Calculated properties

At the DFT-HSE06 level, In3P2As (Cm) shows an electron band mass of 0.06 mₑ.

According to DFT-HSE06, WVSe₂Te₂ (P3m1) (in the TaWSe₂Te₂ lattice) has a theoretical energy gap of 0.0 eV.

According to DFT-PBEsol, CaScCu2Al2 (P-3m1) (remark: without LO-TO splitting) has an ω_max(Γ) of 322 cm^-1.

At the DFT-PBEsol level, chromium monogermanide (P2₁3) ((001) in-plane biaxial strain of +0.5%) (remark: without LO-TO splitting) shows an ω_max(Γ) of 333 cm^-1.

According to DFT-PBEsol, LaTlSSe (P-6m2) has a static dielectric constant κ of 22.

According to DFT (LDA), Cs2Ag2TiTe4 (C222) (remark: doubtful) has an ε∞ (isotropic average) of 6.540 and a static refractive index n(0) averaged over directions of 2.557.

According to PET-OMAD-S (machine-learned potential), In3N2As (P63mc) has an atomic volume of 19 Å^3/atom.

At the PBEsol+U level, SnZn₂SiAsP₃ (P1) shows a theoretical energy gap of 1.2 eV.

According to DFT-HSE06, Tl₂SbBi (I-42d) has a density of states within about 0.2 eV of the Fermi energy of 0.101 states/eV per atom.

According to HSE06+D3(BJ), AlClIBr (P1) has an ω_max(Γ) of the simulation cell of 390.9 cm^-1 and an excess enthalpy over a mechanical mixture of P1 AlClBr₂ and P1 AlClI₂ of 7.764 meV/atom.

According to r2SCAN+D3(BJ)-ATM, caesium tellurate (I-42m) (in the Rb₂TeO₄ lattice) has a softest optical mode frequency at q = 0 (negative if unstable) of -69.73 cm^-1, an ε∞ (isotropic average) of 2.260, a static refractive index n(0) averaged over directions of 1.503 and a double refraction (ne − no) of -0.019.

At the rev-vdW-DF2 level, cubic diamond (carbon) (remark: without LO-TO splitting) shows an ω_max(Γ) of 1293 cm^-1. In experiments on C (Fd-3m), the highest zone-centre phonon is 1332 cm⁻¹ (diamond, single crystal, Raman).